DFT results

(331)-oriented zinc-blende chromium(III) nitride surface; r2SCAN; surface formation energy 1.69 J m⁻²
diiron nitride (Fe<sub>2</sub>N) (space group P-1); r2SCAN; incompressibility 170 GPa; vs lab value: Fe2N (ζ, Pbcn): bulk modulus = 162 GPa